CaIn2LaPt4 [P-6m2, No. 187] by DFT-r2SCAN => states at Fermi level with spin-orbit coupling 0.40 per eV per atom
HfSiV [I4/mmm, No. 139] by DFT-r2SCAN => magnetic moment 0.00 μB/atom
silicon diselenide [P21/c, No. 14] by r2SCAN+rVV10 => elastic constant (C44) 17.6 GPa, elastic constant (C55) 2.8 GPa, elastic constant (C66) 11.0 GPa, elastic constant (C15) 2.3 GPa, elastic constant (C25) -1.0 GPa, elastic constant (C35) -4.5 GPa
Dy2Na3Se6Sm [C2/m, No. 12] by DFT-HSE06 (remark: 4f levels left out) => calculated band gap 2.58 eV
As8Au3La10O10 [I4/m, No. 87] by DFT-r2SCAN => states at Fermi level with spin-orbit coupling 0.06 per eV per atom
Cl4MgNa2 [Pbam, No. 55] by DFT-r2SCAN => field gradient Vzz (Na) -0.48 ×10²¹ V/m², field gradient's asymmetry (Na) 0.94, quadrupole coupling size (Na) 1.21 MHz, highest NQR line (Na) 0.689 MHz, field gradient Vzz (Mg) -0.81 ×10²¹ V/m², field gradient's asymmetry (Mg) 0.54
cobalt pyrovanadate [C2/m, No. 12] by r2SCAN+U => density 4.17 g/cm³
Fe2VTe4 [C2/m] by DFT-r2SCAN => plasma frequency 1.45 eV, rms Fermi velocity 2.05 ×10⁵ m/s, resistivity times mean free path 54.4 ×10⁻¹⁶ Ω m², lowest plasma frequency 0.43 eV, highest plasma frequency 1.95 eV, resistivity times mean free path along best axis 35.7 ×10⁻¹⁶ Ω m²
AcS3Yb [Cmcm, No. 63] by DFT-HSE06 => sizes of the largest moments within atomic spheres (Yb) 0.97 μB
BiNi2Te3 [P-3m1] by r2SCAN+rVV10 => unscreened plasma energy of free electrons 4.23 eV, least unscreened plasma energy over polarisations 3.39 eV, lowest plasmon 17.50 eV, plasmonic quality −ε1/ε2 at 633 nm 0.40, sunlight absorbed by an opaque piece 34 %, daylight through a 10 nm film 24 %
Ru3AlSi2 [P4/mmm] by DFT-r2SCAN => width of hyperbolic range 0.00 eV, mean interband ε2 from 800 to 2500 nm 3.5
Ge3Ir4La2Sb [P-4m2, No. 115] by DFT-r2SCAN => mean Bader charge (La) 1.64 e, mean Bader charge (Ir) -1.12 e, mean Bader charge (Ge) 0.25 e, mean Bader charge (Sb) 0.44 e
BaCu2S2 [I41/amd, No. 141] by DFT-r2SCAN => bulk over shear modulus 3.34, longitudinal sound speed 3.66 km/s, transverse sound speed 1.69 km/s, mean sound speed 1.91 km/s, Debye temperature 194 K, minimum lattice thermal conductivity 0.46 W/(m K)
CrMn2Si [Fm-3m, No. 225] by DFT-r2SCAN => electrons per atom (filled shells, Mn 3d) 5.7, band centre from the Fermi level (filled shells, Mn 3d) -3.36 eV, electrons per atom (filled shells, Cr 3d) 5.1, band centre from the Fermi level (filled shells, Cr 3d) -2.71 eV, electrons per atom (filled shells, Si 3p) 3.5, band centre from the Fermi level (filled shells, Si 3p) -4.33 eV
AsCl6Na2Tl [R3, No. 146] by DFT-HSE06 => calculated band gap 3.75 eV
Ag3InZn2 [Pmmn, No. 59] by DFT-r2SCAN => shear modulus 28.2 GPa, Young's modulus 76.3 GPa, Poisson ratio 0.35, density 9.18 g/cm³, hydrostatic bulk modulus 86.9 GPa, universal anisotropy index 0.41